Calculated properties

SnGeSSe(11-20) slab (R3m), t_film = 6.0 Å
functional: r²SCAN
ionization potential: 5.08 eV

ordered In0.75Ga0.25Se (Cm), nanosheet, 2 layers thick
functional: PBE+D4
remark: doubtful
ionization potential: 5.57 eV

orthorhombic AgInS2(010) slab, t_film = 16.3 Å
functional: GGA-PBEsol
ionization potential: 5.72 eV

GeBiSbTe3Se, nanosheet
functional: GGA-PBE
ionization potential: 5.08 eV

BiSbSTe2 (R3m), nanosheet, 1L
functional: PBE+D3
ionization potential: 5.16 eV

GeSb2SeTe3 (R3m), nanosheet, 1L
functional: LDA
remark: doubtful
ionization potential: 4.56 eV

monoclinic ZrO2 (P21/c), (001) surface, 8.0 Å film
functional: GGA-PBEsol
remark: doubtful: a label or description may not fit the structure that was computed
ionization potential: 7.17 eV

ferroelectric LiNbO3(11-20) slab, t_film = 10.1 Å
functional: GGA-PBE
ionization potential: 6.95 eV

CuPt-ordered GaP0.5As0.5(11-20) slab (R3m), t_film = 8.0 Å
functional: PBE+D3(BJ)+SOC
ionization potential: 5.17 eV

Tl2O (R-3m), nanosheet, 2 layers thick
functional: LDA
ionization potential: 5.06 eV

MoS2, nanosheet
functional: r²SCAN
ionization potential: 6.09 eV

monoclinic wolframite ScNbO4(001) slab, t_film = 5.1 Å
functional: GGA-PBE
ionization potential: 6.86 eV